Computed values

crystal, space group, system, method, slip vector length [Å]
BN, "F4̄3m, no. 216", "1/6[112̄](111) slip, glide-set plane, n-type with a carrier density of 2×10²⁰ cm^-3", r2SCAN meta-GGA, 1.474
V, "Im3̄m, no. 229", "1/2[11̄1](110) slip, ε⊥ = −3% (tension positive), energies as enthalpies at the resulting constant normal stress", r2SCAN meta-GGA, 2.583
AlAs (aluminum arsenide), "F4̄3m, no. 216", "1/2[11̄0](111) slip, on the shuffle plane, 3% out-of-plane stretch, constant-stress work term included", r2SCAN meta-GGA, 4.016
Ta, Im-3m, slip by 1/2[11-1] on (112), r2SCAN meta-GGA, 2.862
TiSi2, Fddd, "slip by [010] on (001), between atomic planes 2.13 Å apart, axes b < a < c", r2SCAN meta-GGA, 4.778
GaP, P63mc, "slip by 1/3[-12-10] on (10-10), between atomic planes 1.11 Å apart, between its closer planes", r2SCAN meta-GGA, 3.842
Au, Fm-3m, slip by 1/2[110] on (001), r2SCAN meta-GGA, 2.916
BeO, P63mc, "slip by 1/3[-12-10] on (10-10), between atomic planes 1.55 Å apart", r2SCAN meta-GGA, 2.691
PtGe (platinum germanide), "Pnma, no. 62", "glide by [010] on the (101) slip plane, slip between adjacent atomic layers 1.60 Å apart, cell setting with b < a < c", r2SCAN meta-GGA, 3.714
Si, "Fd3̄m, no. 227", 1/2[11̄0](110) slip, r2SCAN meta-GGA, 3.850
InP (indium phosphide), "F4̄3m, no. 216", "1/2[11̄0](111) slip, shuffle plane, 2% in-plane biaxial tension", r2SCAN meta-GGA, 4.260
PdSi (palladium silicide), "Pnma, no. 62", "glide by [001] on the (010) slip plane, slip between adjacent atomic layers 1.72 Å apart, cell setting with b < a < c", r2SCAN meta-GGA, 6.138
ZrSi₂ (zirconium silicide), "Cmcm, no. 63", "glide by [100] on the (001) slip plane, cut between planes with d = 1.83 Å, axes chosen so that b > a > c", r2SCAN meta-GGA, 3.688
Ir₃Ta intermetallic, "Pm3̄m, no. 221", "1/6[112̄](111) slip, cut between adjacent atomic planes with a spacing of 2.25 Å", r2SCAN meta-GGA, 1.592
RuTi, Pm-3m, slip by [001] on (100), r2SCAN meta-GGA, 3.066
ZnSe (zinc selenide), "F4̄3m, no. 216", "1/6[112̄](111) slip, glide-set plane, stretched 3% along the slip-plane normal, with the work term of that constant normal stress included in the energy", r2SCAN meta-GGA, 2.313
InAs, F-43m, "slip by 1/6[11-2] on (111), in the glide set, with 2×10²⁰ free electrons per cm³", r2SCAN meta-GGA, 2.494
Re, P63/mmc, "slip by 1/3[-12-10] on (10-10), under 2% compressive biaxial strain in the plane", r2SCAN meta-GGA, 2.704
SiC, "P6₃mc, no. 186", "1/3[1̄1̄23](112̄2) slip, cut between adjacent atomic planes with a spacing of 0.99 Å", r2SCAN meta-GGA, 5.911
NiGe (nickel germanide), "Pnma, no. 62", "glide by [010] on the (001) slip plane, slip between adjacent atomic layers 1.00 Å apart, cell setting with b < a < c", r2SCAN meta-GGA, 3.446
TiSi (titanium silicide), "Pnma, no. 62", "glide by [010] on the (101) slip plane, cut between planes with d = 1.02 Å, axes chosen so that a > c > b", r2SCAN meta-GGA, 3.631
GaSb (gallium antimonide), "F4̄3m, no. 216", "1/2[11̄0](111) slip, shuffle plane, 2% in-plane biaxial tension", r2SCAN meta-GGA, 4.423
AlSb (aluminum antimonide), "F4̄3m, no. 216", "1/6[112̄](111) slip, glide-set plane, stretched 3% along the slip-plane normal, with the work term of that constant normal stress included in the energy", r2SCAN meta-GGA, 2.522
CuZn intermetallic, "Pm3̄m, no. 221", glide by [001] on the (110) slip plane, r2SCAN meta-GGA, 2.918